{"compound": "GaHgBr4", "space_group": "P-1", "method": "r²SCAN+D3(BJ)", "electron effective mass [m_e]": 1.27}
{"compound": "AgBSe2", "space_group": "I-42d", "method": "OFR2", "electron effective mass [m_e]": 0.15}
{"compound": "Cd2ZnBeSeTe3", "space_group": "Amm2", "method": "r²SCAN+SOC", "electron effective mass [m_e]": 0.13}
{"compound": "RbCsHOBr", "space_group": "Cm", "method": "PBEsol", "electron effective mass [m_e]": 0.38}
{"compound": "Ca3Sr3GeO8", "space_group": "C2/m", "method": "r²SCAN", "electron effective mass [m_e]": 0.41}
{"compound": "Mg2Zn3Se3S2", "space_group": "Cm", "method": "LDA", "electron effective mass [m_e]": 0.15}
{"compound": "Ta2AlLuO8", "space_group": "P2/m", "method": "TASK", "remark": "doubtful", "electron effective mass [m_e]": 1.05}
{"compound": "K3ClI2", "space_group": "P-3m1", "method": "r²SCAN", "electron effective mass [m_e]": 0.38}
{"compound": "Zn2BeMgTe4", "space_group": "R3m", "method": "LDA+U", "remark": "doubtful", "electron effective mass [m_e]": 0.14}
{"compound": "ZnHgMg2Te4", "space_group": "P-4m2", "method": "PBEsol", "electron effective mass [m_e]": 0.10}
{"compound": "BeMgCd2Te3Se", "space_group": "Cm", "method": "AM05", "electron effective mass [m_e]": 0.13}
{"compound": "FrOsF6", "space_group": "R-3m", "method": "HSE03", "remark": "doubtful", "electron effective mass [m_e]": 6.52}
{"compound": "Ga2KF7", "space_group": "Cmmm", "method": "r²SCAN", "electron effective mass [m_e]": 0.48}
{"compound": "ZnNaRbO2", "space_group": "C2/c", "method": "r²SCAN+D3(BJ)", "electron effective mass [m_e]": 0.35}
{"compound": "AlAuScLi", "space_group": "F-43m", "method": "mBEEF", "electron effective mass [m_e]": 0.73}
{"compound": "Sr5CaO6", "space_group": "C2/m", "method": "PBEsol", "remark": "doubtful", "electron effective mass [m_e]": 0.51}
{"compound": "Bi2HgF8", "space_group": "C2/m", "method": "r²SCAN+rVV10", "electron effective mass [m_e]": 1.64}
{"compound": "CaSeO4", "space_group": "I-4", "method": "PBEsol", "electron effective mass [m_e]": 0.93}
{"compound": "Ge3Si7", "space_group": "Imm2", "method": "PBEsol", "electron effective mass [m_e]": 0.27}
{"compound": "Pb2CdSnS4", "space_group": "R-3m", "method": "PBEsol", "remark": "doubtful: the gap is so narrow that the bands may be inverted", "electron effective mass [m_e]": 0.15}
{"compound": "Li2RbCsI4", "space_group": "Imm2", "method": "vdW-DF", "electron effective mass [m_e]": 0.34}
{"compound": "BaCa3Se4", "space_group": "P4/mmm", "method": "r²SCAN", "electron effective mass [m_e]": 0.42}
{"compound": "HgMg4SeTe4", "space_group": "Imm2", "method": "LDA", "electron effective mass [m_e]": 0.14}
{"compound": "Zn4PbS3Se2", "space_group": "C2/m", "method": "r²SCAN", "electron effective mass [m_e]": 0.19}
{"compound": "MgNaBN2", "space_group": "I-4m2", "method": "OFR2", "electron effective mass [m_e]": 0.44}
{"compound": "AuAgBeGeS4", "space_group": "I-4", "method": "SG4", "electron effective mass [m_e]": 0.12}
{"compound": "BaCaBiSbO6", "space_group": "R3", "method": "r²SCAN", "electron effective mass [m_e]": 0.47}
{"compound": "LaRbSSe", "space_group": "R3m", "method": "r²SCAN", "electron effective mass [m_e]": 0.67}
{"compound": "HgMg3SeTe3", "space_group": "P3m1", "method": "HSE06", "electron effective mass [m_e]": 0.13}
{"compound": "Rb2AuBr", "space_group": "P4/mmm", "method": "r²SCAN", "electron effective mass [m_e]": 0.42}
{"compound": "BiAgCs2Br6", "space_group": "Fm-3m", "system": "P = 1 GPa", "method": "LDA", "electron effective mass [m_e]": 0.27}
{"compound": "Mg3CdO4", "space_group": "Pmm2", "method": "optB86b-vdW", "electron effective mass [m_e]": 0.30}